compound; space group; experiment; functional; formation energy [eV/atom]
OF2; Aea2; -; HSE06+D3; 0.04
Mg1 N4 O3 Sc6; R3, rhombohedral; -; r²SCAN; -2.60
O2 Rb1 Tl1; R-3m, rhombohedral; -; r²SCAN; -1.12
B2 O5 V1; Amm2, orthorhombic; -; r2SCAN+U; -2.48
Ba1 Ga2 H1; P3m1, trigonal; -; r²SCAN; -0.49
ScMg8N2; P-3m1; -; r²SCAN; -0.57
Ga8Sn3Te17; Pm; -; r2SCAN+rVV10; -0.28
Ca3 O8 Sc4; P4_332, cubic; -; r²SCAN; -3.36
Au2 Ca1 Sc1; Fm-3m, cubic; -; PBEsol; -0.72
O12 Pu1 V4; Pbcn, orthorhombic; -; r²SCAN; -2.66
Ag1 As2 Au1 Te2; C2, monoclinic; -; r2SCAN+rVV10; -0.01
Ag1 Cu1 P4; P2_1, monoclinic; -; r²SCAN; -0.10
O4 Pt1 V1; P2_1/m, monoclinic; -; r2SCAN+U; -1.56
Mn1 Ni3 O6; R3, rhombohedral; -; r2SCAN+U; -1.30
strontium orthosilicate (Sr2SiO4); Pnma, orthorhombic; formation enthalpy = -2305 kJ/mol, or -3.413 eV/atom (orthorhombic, 298 K); r²SCAN; -3.24
CaCu2Au3; P6/mmm; -; PBEsol; -0.32